decomposition of adsorbed MoBr4 to adsorbed MoBr3 and adsorbed Br on silicon-terminated tetragonal MoSi2(112) with 6.5 preadsorbed bromine atoms per square nanometer, simulation cell of 1.24 nm² in the surface plane
functional: r2SCAN+rVV10//rev-vdW-DF2
remark: the same calculation in rev-vdW-DF2 missed its lab check on clean surfaces' barriers; the layer has a lower arrangement that the search missed; the saddle has no imaginary mode on a rigid slab; the surface itself rearranges; the layer rearranges into a higher form than its reference, and a lower one may exist; getting through the layer probably has a higher barrier
ETS relative to the gas-phase reactant: 1.49 eV